aluminum nitride, Al vacancy paired with S incorporated on the N sublattice, charge -1, spin 1/2, about C1 symmetry, nucleus: N with 3 Al at 1.87 to 1.89 Å, with the most spin / PBEsol on HSE06 geometries / ¹⁴N isotropic hyperfine coupling constant 21.0 MHz / axial part b of the ¹⁴N hyperfine interaction (A∥ = a$_{iso}$ + 2b) 30.2 MHz / quadrupolar coupling constant C$_{Q}$ for nitrogen-14 4.19 MHz / ∫(ρ↑ − ρ↓) dV over the atom's Voronoi cell 0.663 electrons
substitutional beryllium on an tungsten site in a-WSi$_{2}$, site average / PBEsol on r²SCAN geometries (remark: not checked against measurements; a learned potential made the glass; sites were chosen for an easy hop of the host's atom) / jump barrier into an adjacent tungsten vacancy 0.76 eV
unsupported (101) nanosheet comprising 8 cationic layers of orthorhombic Pca21-Hf$_{0.5}$Zr$_{0.5}$O$_{2}$, polarization parallel to c, Hf and Zr on alternate planes, 1 × (O²⁻ added at the polarization's positive face and O²⁻ taken off at its negative face) per 37 Å² cell / one-shot HSE06 on r²SCAN+rVV10 orbitals and geometries (remark: not checked against measurements; includes the effect of the field from its faces' net charge; the bare film is only metastable; it may have no barrier to the lower form; only metastable) / energy change relative to the bare film per pair of surface charges added (negative = favorable) 0.860 eV
regular Si atom (as a self-trapping site) near the interface of amorphous SiO2 on amorphous InGaZnO4 (model 2), 6.1 Å into the amorphous SiO2 from interface 2, at a site bonded to 4 O, Fermi level at the VBM of amorphous InGaZnO4 / HSE06 (remark: one site in one model; not checked against measurements) / formation energy referenced to the neutral as-built site, charge state 0 0.00 eV
otherwise H-covered Si(110), band of the Ge-H stretch of GeH3 bonded to Si (4 modes per cell) at the reacting site after the step Ge2H6(g) → GeH3* + GeH3* (at two top atoms that face each other across a trough (bare Si and bare Si)), 1.3 nm² cell / rev-vdW-DF2 (remark: the product may have lower forms) / mean harmonic wavenumber weighted by IR intensity 2051 1/cm
reaction WH2Cp2(g) + 10 HCOOH(g) → W(s) + 20 CO(g) + 16 H2(g) / ωB97M(2) with measured sublimation enthalpies (remark: the same calculation in ωB97M-V missed its lab check) / 298 K reaction enthalpy 14.37 eV
gas-phase silylation Ni(Me-amd)2 + SiH4 → Ni(Me-amd)(SiH3) + HMe-amd, HMe-amd: N,N'-dimethylacetamidine, Me-amd: N,N'-dimethylacetamidinate / r²SCAN-D4//ωB97X-D3(BJ) (remark: not checked against measurements; the saddle lies below the separated products) / activation enthalpy ΔH‡ at 298 K for the triplet pathway from isolated reactants 71.2 kJ/mol
Al$_{0.67}$Sc$_{0.33}$N in the NaCl (B1) structure containing 8.33% zinc and 8.33% silicon on the metal sites, fully relaxed, single Al$_{24}$Sc$_{16}$Si$_{4}$Zn$_{4}$N$_{48}$ SQS / r²SCAN+rVV10 / effective number of nearest neighbors of Al 5.7 / mean Al bond length 2.057 Å / effective number of nearest neighbors of Sc 5.8 / mean Sc bond length 2.167 Å / effective number of nearest neighbors of Zn 5.6 / mean Zn bond length 2.168 Å
the Pd3Si-terminated Fe2P-type Pd2Si(0001) / 7 atomic planes of Ta-terminated rock-salt TaN(111) / Pd3Si-terminated Fe2P-type Pd2Si(0001) junction, listed from the bottom up, matched at 1:4:1 surface cells, strained by up to 2.7%, each crystal's close-packed rows turned from the last one's by 9° then 9°, the two leads aligned / LAK + Landauer transport (remark: the same calculation in r2SCAN missed its lab check on sharp joins of pure metals; an idealized interface; a layer is distorted or partly rebuilt; may not be converged; a lower structure may exist) / area-normalized resistance 5.11 fΩ m² / mean electron reflectance 71.3 % / Landauer conductance per unit cross-sectional area 0.1396 ×10¹⁵ S/m²
clean (0001) face of Al$_{2}$O$_{3}$ in the alpha phase, surface O atom (bonded to 3 Al, and to S of the adsorbate; 0.1 Å below the adsorbate-free surface's top heavy atom) beside adsorbed atomic S, surface concentration Γ = 0.73 nm⁻² / HSE06 ΔSCF on r²SCAN+rVV10 geometries (remark: its lab check passed, but had no case like this) / O 1s core ionization energy (relative to the vacuum level of the surface with no adsorbate, calibrated using one experimental peak) 537.12 eV / O 1s relative binding energy (substrate line set to zero) 1.88 eV
addition of C$_{6}$H$_{5}$NO$_{2}$ to [WO$_{3}$(OH)]⁻ in water to give [WO$_{2}$(C$_{6}$H$_{4}$NO$_{2}$)(OH)$_{2}$]⁻, ligand, in any protonation state: picolinate / r²SCAN-D4/SMD//B3LYP-D4 with 12 explicit outer waters (remark: not checked against measurements, and ωB97M-V/SMD's mean absolute error on binding constants is 2.5 log units) / log_10 K (25 °C) 1.7
4H-silicon carbide, P incorporated on the Si sublattice paired with a C antisite on the Si site, 4H polytype, charge 0, spin 1/2, on the quasi-cubic site of Si and the quasi-cubic site of Si, about C1 symmetry, nucleus: Si with 4 C at 1.88 to 1.89 Å, 2.67 Å from the atom with the most spin / HSE06 (remark: this charge is never the stable one) / ∫(ρ↑ − ρ↓) dV over the atom's Voronoi cell 0.038 electrons / atomic s spin population ρ$_{s}$ (PAW sphere) 0.007 electrons / p-projected spin magnetization within the atom's PAW sphere 0.008 electrons / atomic d spin population ρ$_{d}$ (PAW sphere) 0.006 electrons
reaction HCOOH* → HCO* + OH* on Ru(0001) precovered with 1.9 (MeCp) per nm², slab cell with a surface area of 1.59 nm² / harmonic transition-state theory on rev-vdW-DF2 (remark: this method missed its lab check on clean surfaces' barriers; an adsorbed state may be short-lived) / 300 °C reverse rate constant per site at unit coverages, log10(k/s⁻¹) 3.8
monoclinic hafnium oxide (space group P2$_{1}$/c), Sn incorporated on the Hf sublattice paired with Nb incorporated on the Hf sublattice, charge -2, spin 1/2, about C1 symmetry, nucleus: Hf with 7 O at 2.06 to 2.26 Å, 3.42 Å from the atom with the most spin / r²SCAN on HSE06 geometries (remark: hardly checked against measurements for such a metal; the isotropic part lacks core polarization) / ¹⁷⁷Hf Fermi contact hyperfine interaction 7.23 MHz / ¹⁷⁷Hf anisotropic hyperfine parameter b (A∥ = a + 2b) 0.23 MHz
amorphous Ga-Zn oxide (Ga:Zn = 5:1), O atom (neighbours Ga at 1.84 Å (which has 4 O), Ga at 1.87 Å (4 O), Ga at 1.88 Å (5 O); 1.93 Å from the defect) at an O vacancy (charge +2; the missing O was bonded to 3 Ga; nearest metals Ga at 2.0 Å, Ga at 2.1 Å, Ga at 2.7 Å, Ga at 2.9 Å and Ga at 3.3 Å) / r²SCAN ΔSCF (remark: not checked against measurements; a learned potential made the glass; includes a lasting rearrangement of the glass; without the cell's charged background, about 0.2 eV higher per unit of positive charge) / ΔBE(O 1s) relative to the O mean in the defect-free film 0.61 eV
bare Nb(110) surface, reaction NH3 → NH2* + H* (dissociative adsorption), in-plane supercell area 1.23 nm² / r²SCAN+rVV10 (remark: not checked against measurements) / adsorption energy prior to reaction, negative for binding -1.10 eV / reaction energy with the separated reactants as the zero of energy, to the product -2.58 eV
a single Ni adatom on monolayer h-BN under 1.5% of biaxial tension / GGA-PBEsol (remark: the same calculation in r2SCAN+rVV10 missed its lab check on metal adatoms) / E$_{ads}$ (vs. isolated atom, negative = bound) -1.644 eV
beta-gallium oxide, Cd incorporated on the Ga sublattice, charge +1, spin 1, on the Ga site with 6 O at a mean 2.00 Å, about Cs symmetry, nucleus: Ga with 4 O at 1.82 to 1.89 Å, 3.33 Å from the atom with the most spin / HSE06 (remark: the isotropic part lacks core polarization) / ⁶⁹Ga isotropic hyperfine coupling -16.0 MHz / Ga-69 dipolar hyperfine constant A$_{dip}$ (A∥ = A$_{iso}$ + 2A_dip) 0.33 MHz
a-In–Ga–Zn–O with cation ratio In:Ga:Zn = 2:1:2, O atom (bonded to 1 In, 1 Ga and 2 Zn; 3.04 Å from the defect) at an O vacancy holding one H (charge +1; as H on metal; the missing O was bonded to 2 In and 1 Ga; nearest metals In at 2.0 Å, Ga at 2.0 Å, In at 2.1 Å, Ga at 3.2 Å and Zn at 3.6 Å) / r²SCAN (remark: not checked against measurements; a learned potential made the glass; includes a lasting rearrangement of the glass; without the cell's charged background, about 0.2 eV higher per unit of positive charge; with the core hole its sign may differ) / initial-state chemical shift of the O 1s binding energy from its mean in the defect-free film -0.03 eV / ΔE$_{B}$(O 1s, initial state) with respect to the same site in the defect-free cell 0.01 eV
alpha-quartz silica (space group P3$_{2}$21), Cu interstitial paired with Zr incorporated on the Si sublattice, charge +2, spin 1/2, about C1 symmetry, nucleus: O with 1 Si at 1.65 Å, 1 Zr at 2.03 Å and 1 Cu at 2.05 Å, 2.05 Å from the atom with the most spin / r²SCAN on HSE06 geometries / ¹⁷O nuclear quadrupole coupling e²Qq/h 3.60 MHz / ∫(ρ↑ − ρ↓) dV over the atom's Voronoi cell 0.076 electrons
H$_{2}$* + Br* → HBr* + H* on an Si-terminated Mo$_{5}$Si$_{3}$(110) slab / RPBE//rev-vdW-DF2 (remark: not checked against measurements) / reaction energy at infinite separation of the adsorbed species 0.95 eV
fourth intermediate in the aqueous cleavage of the Si-O bond of SiF3-OAl(OH)2(H2O) (a cluster model of a silicate of Al) by HF with H3O⁺, 3 further explicit waters, etchant at 1 mol/L, its parts already together, associative path; at this point: adduct / B3LYP-D4/C-PCM / silicon–oxygen separation along the bond to the leaving group 1.839 Å
TiSi2 (space group Fddd), randomly placed Zn atoms on Si sites, 2.9 per 100 lattice sites, or 4% of the Si sites / r²SCAN on PBEsol geometries / N(E$_{F}$) 0.40 states/(eV atom)
bare TiN(100), F atom (in C5H2F5O2; bonded to C, and to Ti of the surface) of reacted hexafluoroacetylacetone (enol) (split into C5H2F5O2 (on Ti) and F (on Ti)), coverage 0.86 per nm² / RPBE ΔSCF on r²SCAN+rVV10 geometries (remark: not checked against measurements; other products may be lower) / core-level F 1s binding-energy shift (relative to F bonded to C in gaseous Hhfac, F-C 1.35 Å, after adding the adsorbate-free surface's work function) -3.74 eV